DFT results

| Crystal | Case | Theory | Remark | Result |
|---|---|---|---|---|
| wurtzite GaN with In on 8.33% of the cation sites | (0001) film at +1% biaxial strain, one quasi-random Ga44In4N48 cell, single domain | PBEsol | the same calculation in r2SCAN+rVV10 missed its lab check | piezoelectric strain coefficient d33,f of a clamped thin film, normal to the film plane 2.66 pm/V |
| wz-AlN with a cation-site Y concentration of 16.7% | (0001) film at -3% biaxial strain, one quasi-random Al40Y8N48 cell, single domain | r2SCAN | the same calculation in r2SCAN+rVV10 missed its lab check | piezoelectric strain coefficient d33,f of a clamped thin film, normal to the film plane 3.16 pm/V |
| wz-AlN with a cation-site La concentration of 16.7% | (0001) film at +1% biaxial strain, one quasi-random Al40La8N48 cell, single domain | r2SCAN | the same calculation in r2SCAN+rVV10 missed its lab check | piezoelectric strain coefficient d33,f of a clamped thin film, normal to the film plane 4.34 pm/V |
| polar Pca2₁ ZrO2 containing Zn on 3.12% of cation sites together with compensating O-site vacancies on 1.56% of O sites | (001) film at 0% biaxial strain, one quasi-random Zr31ZnO63 cell, single domain, axis 1 the long one and 3 along the polarization as counted from fluorite | r²SCAN+rVV10 | not checked against measurements | piezoelectric strain coefficient d33,f of a clamped thin film, normal to the film plane -4.10 pm/V |
| polar orthorhombic HfO2 with Ti substituting for 6.25% of the cations | (001) film at 0% biaxial strain, one quasi-random Hf30Ti2O64 cell, single domain, axis 1 the long one and 3 along the polarization as counted from fluorite | LDA | not checked against measurements | piezoelectric strain coefficient d33,f of a clamped thin film, normal to the film plane -3.81 pm/V |
| polar Pca2₁ Hf0.5Zr0.5O2 containing Sc on 6.25% of cation sites together with compensating O-site vacancies on 1.56% of O sites | (001) film at 0% biaxial strain, one quasi-random Hf15Zr15Sc2O63 cell, single domain, axis 1 the long one and 3 along the polarization as counted from fluorite | r2SCAN | not checked against measurements | piezoelectric strain coefficient d33,f of a clamped thin film, normal to the film plane -2.99 pm/V |
| wz-AlN with a cation-site Gd concentration of 33.3% | (0001) film at +1% biaxial strain, one quasi-random Al32Gd16N48 cell, single domain | r²SCAN+rVV10 | this method missed its lab check | piezoelectric strain coefficient d33,f of a clamped thin film, normal to the film plane 8.70 pm/V |
| polar Pca2₁ HfO2 containing Sr on 3.12% of cation sites together with compensating O-site vacancies on 1.56% of O sites | (001) film at +1% biaxial strain, one quasi-random Hf31SrO63 cell, single domain, axis 1 the long one and 3 along the polarization as counted from fluorite | r2SCAN | not checked against measurements | piezoelectric strain coefficient d33,f of a clamped thin film, normal to the film plane -4.40 pm/V |
| polar Pca2₁ HfO2 containing Ba on 3.12% of cation sites together with compensating O-site vacancies on 1.56% of O sites | (001) film at +2% biaxial strain, one quasi-random Hf31BaO63 cell, single domain, axis 1 the long one and 3 along the polarization as counted from fluorite | PBEsol | not checked against measurements | piezoelectric strain coefficient d33,f of a clamped thin film, normal to the film plane -6.26 pm/V |
| wz-GaN with a cation-site In concentration of 16.7% | (0001) film at -1% biaxial strain, one quasi-random Ga40In8N48 cell, single domain | r2SCAN | the same calculation in r2SCAN+rVV10 missed its lab check | piezoelectric strain coefficient d33,f of a clamped thin film, normal to the film plane 1.88 pm/V |
| polar Pca2₁ HfO2 containing Al on 12.5% of cation sites together with compensating O-site vacancies on 3.12% of O sites | (001) film at 0% biaxial strain, one quasi-random Hf28Al4O62 cell, single domain, axis 1 the long one and 3 along the polarization as counted from fluorite | r²SCAN+rVV10 | not checked against measurements; a more distorted form of the stress-free polar phase is lower | piezoelectric strain coefficient d33,f of a clamped thin film, normal to the film plane -7.13 pm/V |
| wurtzite AlN with Mg on 16.7% of the cation sites and Si on 16.7% of the cation sites | (0001) film at -3% biaxial strain, one quasi-random Al32Mg8Si8N48 cell, single domain | PBEsol | the same calculation in r2SCAN+rVV10 missed its lab check | piezoelectric strain coefficient d33,f of a clamped thin film, normal to the film plane 2.46 pm/V |
| wz-GaN with a cation-site La concentration of 16.7% | (0001) film at +3% biaxial strain, one quasi-random Ga40La8N48 cell, single domain | r²SCAN+rVV10 | this method missed its lab check | piezoelectric strain coefficient d33,f of a clamped thin film, normal to the film plane 4.85 pm/V |
| polar orthorhombic ZrO2 (space group Pca2_1) with 6.25% of the cations replaced by La and 6.25% by Nb | (001) film at 0% biaxial strain, one quasi-random Zr28La2Nb2O64 cell, single domain, axis 1 the long one and 3 along the polarization as counted from fluorite | LDA | not checked against measurements | piezoelectric strain coefficient d33,f of a clamped thin film, normal to the film plane -5.93 pm/V |
| polar Pca2₁ ZrO2 containing Sc on 6.25% of cation sites together with compensating O-site vacancies on 1.56% of O sites | (001) film at -3% biaxial strain, one quasi-random Zr30Sc2O63 cell, single domain, axis 1 the long one and 3 along the polarization as counted from fluorite | LDA | not checked against measurements; functionals disagree widely | piezoelectric strain coefficient d33,f of a clamped thin film, normal to the film plane -1.27 pm/V |
| wz-AlN with a cation-site La concentration of 33.3% | (0001) film at +2% biaxial strain, one quasi-random Al32La16N48 cell, single domain | LDA | the same calculation in r2SCAN+rVV10 missed its lab check | piezoelectric strain coefficient d33,f of a clamped thin film, normal to the film plane 6.97 pm/V |
| wz-AlN with a cation-site Lu concentration of 8.33% | (0001) film at -3% biaxial strain, one quasi-random Al44Lu4N48 cell, single domain | r²SCAN+rVV10 | this method missed its lab check | piezoelectric strain coefficient d33,f of a clamped thin film, normal to the film plane 2.63 pm/V |
| wz-AlN with a cation-site Sc concentration of 50% | (0001) film at -3% biaxial strain, one quasi-random Al24Sc24N48 cell, single domain | r²SCAN+rVV10 | not checked against measurements | piezoelectric strain coefficient d33,f of a clamped thin film, normal to the film plane 12.59 pm/V |
| wurtzite GaN with Sc on 50% of the cation sites | (0001) film at -2% biaxial strain, one quasi-random Ga24Sc24N48 cell, single domain | r2SCAN | the same calculation in r2SCAN+rVV10 missed its lab check | piezoelectric strain coefficient d33,f of a clamped thin film, normal to the film plane 7.63 pm/V |
| Ca-Si co-doped wurtzite AlN with 16.7% Ca and 16.7% Si on the cation sites | (0001) film at +3% biaxial strain, one quasi-random Al32Ca8Si8N48 cell, single domain | PBEsol | the same calculation in r2SCAN+rVV10 missed its lab check | piezoelectric strain coefficient d33,f of a clamped thin film, normal to the film plane 8.20 pm/V |
| wz-GaN with a cation-site Gd concentration of 16.7% | (0001) film at +2% biaxial strain, one quasi-random Ga40Gd8N48 cell, single domain | PBEsol | the same calculation in r2SCAN+rVV10 missed its lab check | piezoelectric strain coefficient d33,f of a clamped thin film, normal to the film plane 6.56 pm/V |
| wz-AlN with a cation-site Gd concentration of 16.7% | (0001) film at -1% biaxial strain, one quasi-random Al40Gd8N48 cell, single domain | r²SCAN+rVV10 | this method missed its lab check | piezoelectric strain coefficient d33,f of a clamped thin film, normal to the film plane 4.34 pm/V |
| wz-Al0.75Sc0.25N with a cation-site Y concentration of 8.33% | (0001) film at 0% biaxial strain, one quasi-random Al32Sc12Y4N48 cell, single domain | LDA | the same calculation in r2SCAN+rVV10 missed its lab check | piezoelectric strain coefficient d33,f of a clamped thin film, normal to the film plane 12.75 pm/V |
| polar orthorhombic (Pca21) Hf0.5Zr0.5O2 | (101) film at +2% biaxial strain, one quasi-random Hf16Zr16O64 cell, single domain, axis 1 the long one and 3 along the polarization as counted from fluorite | LDA | not checked against measurements | piezoelectric strain coefficient d33,f of a clamped thin film, normal to the film plane -2.07 pm/V |
| polar orthorhombic (Pca21) ZrO2 with Al on 12.5% of the cation sites, Ti on 6.25% of the cation sites and compensating vacancies on 3.12% of the O sites | stress-free, one quasi-random Zr26Al4Ti2O62 cell, single domain, axis 1 the long one and 3 along the polarization as counted from fluorite | r²SCAN+rVV10 | not checked against measurements | clamped-film piezoelectric coefficient d33,f along c -5.91 pm/V |
| polar Pca2₁ Hf0.5Zr0.5O2 containing Ba on 6.25% of cation sites together with compensating O-site vacancies on 3.12% of O sites | (001) film at +2% biaxial strain, one quasi-random Hf15Zr15Ba2O62 cell, single domain, axis 1 the long one and 3 along the polarization as counted from fluorite | r²SCAN+rVV10 | not checked against measurements | piezoelectric strain coefficient d33,f of a clamped thin film, normal to the film plane -7.33 pm/V |
| polar orthorhombic (Pca21) Hf0.5Zr0.5O2 with Ba on 3.12% of the cation sites and compensating vacancies on 1.56% of the O sites | (001) film at 0% biaxial strain, one quasi-random Zr16Hf15BaO63 cell, single domain, axis 1 the long one and 3 along the polarization as counted from fluorite | r2SCAN | not checked against measurements | piezoelectric strain coefficient d33,f of a clamped thin film, normal to the film plane -3.70 pm/V |
| nitrogen-doped polar orthorhombic HfO2 (space group Pca2_1), N on 3.12% of anion sites, compensating V_O on 1.56% of O sites | (001) film at +2% biaxial strain, Hf32O61N2 cell, single domain, axis 1 the long one and 3 along the polarization as counted from fluorite | LDA | not checked against measurements | piezoelectric strain coefficient d33,f of a clamped thin film, normal to the film plane -4.52 pm/V |
| wurtzite AlN with Lu on 16.7% of the cation sites | (0001) film at +2% biaxial strain, one quasi-random Al40Lu8N48 cell, single domain | r2SCAN | the same calculation in r2SCAN+rVV10 missed its lab check | piezoelectric strain coefficient d33,f of a clamped thin film, normal to the film plane 9.10 pm/V |
| polar Pca2₁ ZrO2 containing Mg on 6.25% of cation sites together with compensating O-site vacancies on 3.12% of O sites | (001) film at +2% biaxial strain, one quasi-random Zr30Mg2O62 cell, single domain, axis 1 the long one and 3 along the polarization as counted from fluorite | r²SCAN+rVV10 | not checked against measurements | piezoelectric strain coefficient d33,f of a clamped thin film, normal to the film plane -4.68 pm/V |
| Mg-Zr co-doped wurtzite GaN with 8.33% Mg and 8.33% Zr on the cation sites | (0001) film at +2% biaxial strain, one quasi-random Ga40Mg4Zr4N48 cell, single domain | LDA | the same calculation in r2SCAN+rVV10 missed its lab check | piezoelectric strain coefficient d33,f of a clamped thin film, normal to the film plane 5.76 pm/V |
| wurtzite AlN with O on 6.25% of the anion sites and compensating vacancies on 2.08% of the cation sites | (0001) film at +1% biaxial strain, Al47N45O3 cell, single domain | LDA | the same calculation in r2SCAN+rVV10 missed its lab check | piezoelectric strain coefficient d33,f of a clamped thin film, normal to the film plane 5.66 pm/V |